According to r²SCAN+rVV10 and r²SCAN, SnH5C2PO3 (Cc, monoclinic) has an elastic constant (C11) of 46.7 GPa, an elastic constant (C12) of 4.4 GPa, an elastic constant (C13) of 17.5 GPa, an elastic constant (C22) of 28.3 GPa, an elastic constant (C23) of 8.2 GPa and an elastic constant (C33) of 27.6 GPa.
According to r²SCAN, Y2Cu2O2SeS (P4mm, tetragonal) (remark: signs depend on the cell's orientation) has a Pockels coefficient (r51) of 0.93 pm/V, a Pockels coefficient (r33) of 0.88 pm/V and a Pockels coefficient (r13) of 0.23 pm/V.
At the r²SCAN level, Se2S (P2_1, monoclinic) shows a refractive indices for light polarised (along b) of 2.256, a refractive indices for light polarised (at θ = 85° from z and φ = 180° from x) of 2.617 and a refractive indices for light polarised (at θ = 5° from z and φ = 0° from x) of 3.295.
According to r²SCAN, VO2F (Cc, monoclinic) has an elastic constant (C46) of -29.3 GPa.
According to r²SCAN, Mg4B6O12Se (I-43m, cubic) has a rms displacement along one axis at 0 K (Mg) of 0.052 Å, a rms displacement along one axis at 0 K (B) of 0.049 Å, a rms displacement along one axis at 0 K (O) of 0.051 Å and a rms displacement along one axis at 0 K (Se) of 0.041 Å.
According to r²SCAN, Li2C2 (Immm) has a mean on site force constant (Li) of 57 N/m and a mean on site force constant (C) of 491 N/m.
According to r²SCAN, BaCuTiS3 (Cmcm, orthorhombic) (at 300 K) has a frequency below which heat is carried (50%) of 59 cm-1 and a frequency below which heat is carried (90%) of 154 cm-1.
According to r²SCAN+rVV10, Ba3PtSe2 (Immm, orthorhombic) (at 600 K) has a lattice thermal conductivity within one 100 nm grain (a) of 1.3 W/(m K), a lattice thermal conductivity within one 100 nm grain (b) of 1.6 W/(m K) and a lattice thermal conductivity within one 100 nm grain (c) of 1.2 W/(m K).
According to r²SCAN+rVV10, Sr3Ga2As4 (C2/c) (at 300 K) has a cubic forces at classical thermal displacements percent of harmonic of 19, a four phonon percent of heat carrying phonons scattering of 8 and a tunnelling percent of conductivity of 11.
At the r²SCAN level, BaNd2O4 (Pnma) shows a rms displacement at 298 K (Ba, a) of 0.087 Å, a rms displacement at 298 K (Ba, b) of 0.088 Å, a rms displacement at 298 K (Ba, c) of 0.090 Å, a rms displacement at 298 K (Nd, a) of 0.076 Å, a rms displacement at 298 K (Nd, b) of 0.065 Å and a rms displacement at 298 K (Nd, c) of 0.073 Å.
According to r²SCAN and r²SCAN+rVV10, HgZn2Se3 (Cc, monoclinic) (remark: signs depend on the cell's orientation) has an ions' part of the Pockels coefficient (r33) of -3.54 pm/V, an ions' part of the Pockels coefficient (r21) of -2.06 pm/V, an ions' part of the Pockels coefficient (r62) of -1.28 pm/V, an ions' part of the Pockels coefficient (r23) of 2.06 pm/V, an ions' part of the Pockels coefficient (r11) of 0.82 pm/V and an ions' part of the Pockels coefficient (r51) of 1.24 pm/V.
At the r²SCAN level, Zr3InN (Cmcm, orthorhombic) shows a plasma energy of 3.6 eV, a root mean square Fermi speed of 0.44 ×10⁶ m/s, a coupling weighted logarithmic mean phonon energy of 19 meV, a coupling weighted root mean square phonon energy of 26 meV, a lambda times mean square phonon energy of 230 meV² and a phonon energy below which half of lambda lies of 19 meV.
According to r²SCAN+U and HSE06, Cr2P4O13 (P2_1/c, monoclinic) has a static permittivity of 6.0.
At the r²SCAN+U level, SrNiCoF6 (P-31c) (at 300 K) shows a lattice thermal conductivity within one 100 nm grain (a) of 3.1 W/(m K), a lattice thermal conductivity within one 100 nm grain (b) of 3.1 W/(m K) and a lattice thermal conductivity within one 100 nm grain (c) of 2.6 W/(m K).
At the r²SCAN+SOC level, electron carriers in KBa4Sb3O (I4/mcm, tetragonal) (remark: The undoped crystal's own electrons and holes change the coefficient by 10 μV/K or more up to 10¹⁸ per cm³ at 900 K, and the second set's often at heavier doping and lower temperature too. Those values hang on the gap, and on giving electrons and holes the same relaxation time. r2SCAN usually makes a gap too narrow. HSE06 gives these bands a gap of 1.59 eV) shows a Seebeck coefficient at 600 K (doping 1e+18 per cm³) of -740 μV/K, a Seebeck coefficient at 600 K (doping 1e+19 per cm³) of -541 μV/K, a Seebeck coefficient at 600 K (doping 1e+20 per cm³) of -342 μV/K and a Seebeck coefficient at 600 K (doping 1e+21 per cm³) of -134 μV/K.
According to r²SCAN+U, MnO(SeO4) (C2/c, monoclinic) (at 600 K) has a frequency below which heat is carried (50%) of 81 cm-1 and a frequency below which heat is carried (90%) of 453 cm-1.
At the r²SCAN+U level, NiSiF6 (R-3, rhombohedral) (at 300 K) shows a lattice thermal conductivity of 9.4 W/(m K), an isotopically pure lattice thermal conductivity of 9.4 W/(m K), a lattice thermal conductivity in 100 nm grains of 6.5 W/(m K), a lattice thermal diffusivity of 3.3 mm²/s, an isochoric heat capacity of 2.87 MJ/(m³ K) and a heat capacity weighted anharmonic linewidth percent of frequency of 1.6.
According to r²SCAN, La2O(CN2)2 (C2/c) has a vibrational free energy (50 K) of 93 meV/atom, a vibrational free energy (100 K) of 92 meV/atom, a vibrational free energy (200 K) of 82 meV/atom, a vibrational free energy (298 K) of 64 meV/atom, a vibrational free energy (600 K) of -22 meV/atom and a vibrational free energy (1000 K) of -188 meV/atom.
At the HSE06+SOC level, holes in PtGeSe (Pca2_1, orthorhombic) shows a Seebeck coefficient at 600 K (doping 1e+18 per cm³) of 629 μV/K, a Seebeck coefficient at 600 K (doping 1e+19 per cm³) of 433 μV/K, a Seebeck coefficient at 600 K (doping 1e+20 per cm³) of 251 μV/K and a Seebeck coefficient at 600 K (doping 1e+21 per cm³) of 101 μV/K.
At the r²SCAN and HSE06 level, Mg2In3CrS8 (R-3m, rhombohedral) shows a static permittivity of 10.8.
At the r²SCAN level, Ca2MnN3 (P-1, triclinic) shows a rms displacement along one axis at 298 K (Ca) of 0.087 Å, a rms displacement along one axis at 298 K (Mn) of 0.065 Å and a rms displacement along one axis at 298 K (N) of 0.090 Å.
According to r²SCAN+SOC, electron carriers in orthorhombic CsAgCl2 has a highest power factor over relaxation time (300 K) of 2.6 ×10¹⁰ W/(m K² s), a highest power factor over relaxation time (600 K) of 7.1 ×10¹⁰ W/(m K² s) and a highest power factor over relaxation time (900 K) of 12 ×10¹⁰ W/(m K² s).
At the r²SCAN+rVV10 level, Ba3Sr2CaTe6 (C2/m, monoclinic) (at 600 K) shows a lattice thermal conductivity (a) of 2.4 W/(m K), a lattice thermal conductivity (b) of 2.3 W/(m K) and a lattice thermal conductivity (c) of 2.2 W/(m K).
At the r²SCAN+SOC level, electron carriers in stannite-type Cu2CdSnTe4 (remark: The undoped crystal's own electrons and holes change the coefficient by 10 μV/K or more up to 10¹⁹ per cm³ at 300 K, up to 10¹⁹ at 600 K and up to 10²⁰ at 900 K, and the second set's often at heavier doping and lower temperature too. Those values hang on the gap, and on giving electrons and holes the same relaxation time. r2SCAN usually makes a gap too narrow. HSE06 gives these bands a gap of 0.51 eV) shows a Seebeck coefficient at 900 K (doping 1e+18 per cm³) of -44 μV/K, a Seebeck coefficient at 900 K (doping 1e+19 per cm³) of -65 μV/K, a Seebeck coefficient at 900 K (doping 1e+20 per cm³) of -127 μV/K and a Seebeck coefficient at 900 K (doping 1e+21 per cm³) of -58 μV/K.